First-principles data

| Crystal | System | Method | Remark | Result |
|---|---|---|---|---|
| ZrO2 with an amorphous structure | reaction Zr-O + CH3OH → Zr-OCH3 + H-O of one molecule with one Zr-O bond, at one 2.18 Å bond picked for a low product, with the attacked Zr bonded to 6 O, and the leaving O to 4 Zr at angles of 100°, 103° and 106° to the bond, before the molecule comes | r2SCAN+rVV10 | a learned potential made the glass | atoms-in-molecules (AIM) charge on the Zr undergoing attack 2.64 e; Bader effective charge of the departing O atom -1.35 e |
| Zr2Al2O7 with an amorphous structure | reaction Zr-O + HBr → Zr-Br + H-O of one molecule with one Zr-O bond, site: 2.17 Å Zr–O bond (typical), attacked Zr CN 8 (O), leaving O with 1 Al and 2 Zr neighbours at 97° and 112° to the bond, end point of the reaction | r2SCAN+rVV10 | a learned potential made the glass; other bonds change too; the molecule splits at another bond first; the attacked bond doesn't fully break | atoms-in-molecules (AIM) charge on the Zr undergoing attack 2.66 e; Bader effective charge of the departing O atom -1.44 e; Bader charge on the Br atom of the molecule -0.73 e; Bader charge of the transferred hydrogen 0.62 e |